La2MgZrO in P4/mmm; DFT (r2SCAN); states at the Fermi level: 0.73 per eV per atom
LaAu3 in Fm-3m; DFT (r2SCAN); states at the Fermi level: 0.25 per eV per atom
Sr2Ir3Sb4 in Fmmm; DFT (r2SCAN); states at the Fermi level: 0.55 per eV per atom
tetragonal Au$_{4}$InSn$_{2}$Bi in I4/mmm; DFT (r2SCAN); states at the Fermi level: 0.38 per eV per atom
monoclinic Ba$_{6}$Bi$_{2}$PSe in P2$_{1}$/c; r2SCAN+rVV10; states at the Fermi level: 0.36 per eV per atom
V4CP2N in P-3m1; DFT (r2SCAN); states at the Fermi level: 0.56 per eV per atom
monoclinic Zr$_{5}$W in Cm; DFT (r2SCAN); states at the Fermi level: 1.16 per eV per atom
Pd3Ag3Au2 in Pmmm; DFT (r2SCAN); states at the Fermi level: 0.32 per eV per atom
tetragonal Mn$_{5}$Si$_{2}$ in P4$_{1}$2$_{1}$2; DFT (r2SCAN); states at the Fermi level: 0.62 per eV per atom
orthorhombic Ca$_{2}$Au$_{3}$Sb in Fmmm; DFT (r2SCAN); states at the Fermi level: 0.36 per eV per atom
monoclinic Co$_{2}$Pd$_{5}$Pt$_{4}$ in P2/m; DFT (r2SCAN); states at the Fermi level: 0.94 per eV per atom
monoclinic Ba$_{3}$Au$_{2}$Zn$_{4}$ in C2/m; DFT (r2SCAN); states at the Fermi level: 0.60 per eV per atom
orthorhombic BaRhBiSb in Cmcm; r2SCAN+rVV10; states at the Fermi level: 0.36 per eV per atom
V3Ru3Ir2 in Pmmm; DFT (r2SCAN); states at the Fermi level: 0.89 per eV per atom
V2MoRh in P4/mmm; DFT (r2SCAN); states at the Fermi level: 1.03 per eV per atom
YMg4Ga2 in Cmmm; DFT (r2SCAN); states at the Fermi level: 0.37 per eV per atom
triclinic LaIrO$_{5}$ in P-1; DFT (r2SCAN); states at the Fermi level: 0.15 per eV per atom
In2Se in Pnnm; r2SCAN+rVV10; states at the Fermi level: 0.33 per eV per atom
CsCe2Te6 in Amm2; r2SCAN+rVV10; states at the Fermi level: 0.66 per eV per atom
tetragonal Sc$_{5}$Al$_{2}$Sn in I4/mcm; DFT (r2SCAN); states at the Fermi level: 0.62 per eV per atom
monoclinic La$_{4}$PtSn in P2$_{1}$/m; DFT (r2SCAN); states at the Fermi level: 0.91 per eV per atom
orthorhombic Hf$_{2}$IrPt$_{5}$ in Pbam; DFT (r2SCAN); states at the Fermi level: 0.41 per eV per atom
hexagonal LaPt$_{2}$Zn$_{3}$ in P6/mmm; DFT (r2SCAN); states at the Fermi level: 0.42 per eV per atom
Sc8CO3S3 in R-3m; DFT (r2SCAN); states at the Fermi level: 0.39 per eV per atom